Calculated properties

CH<sub>2</sub>CHCO* + O* → CHCHCO* + OH* on Co(0001) was studied in rev-vdW-DF2, where its length of the breaking C-H bond in the transition state equals 1.48 Å, its length of the forming H-O bond in the transition state equals 1.27 Å, its imaginary frequency of the transition state (magnitude, rigid slab) equals 1542 1/cm, its transition-state net Bader charge of the adsorbate equals -1.68 e and its change in forward activation energy on including zero-point energy equals -0.13 eV.

Within rev-vdW-DF2, the reaction CH3N(C)CH3* → CH3N(C)CH2* + H* on Rh(111) is found to have a length of the breaking C-H bond in the transition state of 1.53 Å, an imaginary frequency of the transition state (magnitude, rigid slab) of 921 1/cm, a transition-state net Bader charge of the adsorbate of -0.12 e and a change in forward activation energy on including zero-point energy of -0.18 eV.

HCOOH* → COOH* + H* on Cu(111) was studied in rev-vdW-DF2, where its length of the breaking C-H bond in the transition state equals 1.50 Å, its imaginary frequency of the transition state (magnitude, rigid slab) equals 932 1/cm, its transition-state net Bader charge of the adsorbate equals -0.33 e and its change in forward activation energy on including zero-point energy equals -0.16 eV.

the reaction between adsorbed Ru(acac)2 and one oxygen adatom on Ru(10-15) yielding surface-bound Ru(CH<sub>3</sub>C(O)CHC(CH<sub>2</sub>)O)(acac) and OH species (acac: acetylacetonate) was studied in rev-vdW-DF2 (remark: the barrier may be too low, as DFT didn't follow the whole path), where its length of the breaking C-H bond in the transition state equals 1.51 Å, its length of the forming H-O bond in the transition state equals 1.15 Å, its imaginary frequency of the transition state (magnitude, rigid slab) equals 994 1/cm, its transition-state net Bader charge of the adsorbate equals -1.76 e and its change in forward activation energy on including zero-point energy equals -0.15 eV.

Within rev-vdW-DF2, HCHO* → HCO* + H* on Mo(321) is found to have a length of the breaking C-H bond in the transition state of 1.65 Å, an imaginary frequency of the transition state (magnitude, rigid slab) of 962 1/cm, a transition-state net Bader charge of the adsorbate of -1.16 e and a change in forward activation energy on including zero-point energy of -0.13 eV.

the reaction CH3C(CH)CH3* → CH3C(C)CH3* + H* on Al/Co-terminated CoAl(110) was studied in rev-vdW-DF2, where its length of the breaking C-H bond in the transition state equals 1.54 Å, its imaginary frequency of the transition state (magnitude, rigid slab) equals 654 1/cm and its transition-state net Bader charge of the adsorbate equals -0.77 e.

the reaction CH3NH2* → CH2NH2* + H* on Ir(111) was studied in rev-vdW-DF2, where its length of the breaking C-H bond in the transition state equals 1.44 Å, its imaginary frequency of the transition state (magnitude, rigid slab) equals 819 1/cm, its transition-state net Bader charge of the adsorbate equals 0.22 e and its change in forward activation energy on including zero-point energy equals -0.16 eV.

Within rev-vdW-DF2, Ir(C<sub>2</sub>H<sub>5</sub>)(CO)<sub>3</sub>(a) → Ir(C<sub>2</sub>H<sub>4</sub>)(CO)<sub>3</sub>(a) + H(a) on IrAl(110)-Al/Ir is found to have a length of the breaking C-H bond in the transition state of 1.53 Å, an imaginary frequency of the transition state (magnitude, rigid slab) of 763 1/cm, a transition-state net Bader charge of the adsorbate of -0.94 e and a change in forward activation energy on including zero-point energy of -0.14 eV.

CH<sub>2</sub>C(CH)O* → CH<sub>2</sub>C(C)O* + H* on Pt(111) was studied in rev-vdW-DF2, where its length of the breaking C-H bond in the transition state equals 1.48 Å, its imaginary frequency of the transition state (magnitude, rigid slab) equals 686 1/cm, its transition-state net Bader charge of the adsorbate equals -0.20 e and its change in forward activation energy on including zero-point energy equals -0.15 eV.

Within rev-vdW-DF2, the reaction (Cp)* → cyclo[CCHCHCHCH]* + H* on Ru/Si-terminated CsCl-type RuSi(110) (remark: the barrier may be too low, as DFT didn't follow the whole path) is found to have a length of the breaking C-H bond in the transition state of 1.70 Å, an imaginary frequency of the transition state (magnitude, rigid slab) of 691 1/cm, a transition-state net Bader charge of the adsorbate of -0.60 e and a change in forward activation energy on including zero-point energy of -0.17 eV.

CH<sub>3</sub>CH(C)NCHCNC(CH<sub>2</sub>)CH<sub>2</sub>* → CH<sub>3</sub>CH(C)NCHCNC(CH)CH<sub>2</sub>* + H* on Ni(111) was studied in rev-vdW-DF2, where its length of the breaking C-H bond in the transition state equals 1.83 Å, its imaginary frequency of the transition state (magnitude, rigid slab) equals 774 1/cm, its transition-state net Bader charge of the adsorbate equals -1.45 e and its change in forward activation energy on including zero-point energy equals -0.21 eV.

Within rev-vdW-DF2, CH<sub>3</sub>N(CH<sub>3</sub>)CH<sub>2</sub>CHN(CH<sub>2</sub>)CH<sub>3</sub>* → CH<sub>3</sub>N(CH<sub>3</sub>)CH<sub>2</sub>CHN(CH<sub>2</sub>)CH<sub>2</sub>* + H* on the Si-terminated NiSi<sub>2</sub>(111) surface (remark: the barrier may be too low, as DFT didn't follow the whole path) is found to have a length of the breaking C-H bond in the transition state of 1.84 Å, an imaginary frequency of the transition state (magnitude, rigid slab) of 311 1/cm, a transition-state net Bader charge of the adsorbate of -1.21 e and a change in forward activation energy on including zero-point energy of -0.13 eV.